## TaNbWMo (I4/mmm), (001) in-plane biaxial strain of -1.5%
MACE-MPA-0 (machine-learned potential) results
remark: without LO-TO splitting
highest optical phonon frequency at Γ: 235 cm^-1

## Ga2AlPAs2 (I-4m2)
DFT (LDA) results
remark: without LO-TO splitting
highest optical phonon frequency at Γ: 393 cm^-1